When a neutral S vacancy (site 5 of 9) in Ta2W3S9Se (R3m) (45-atom cell) is calculated with optB88-vdW, the DOS near EF (about ±0.4 eV) is 0.255 states/eV per atom.
When a neutral As vacancy (site 1 of 2) in La4BiAs2Se (P2/m) (32-atom cell) is calculated with PBEsol, the DOS near EF (about ±0.4 eV) is 0.452 states/eV per atom.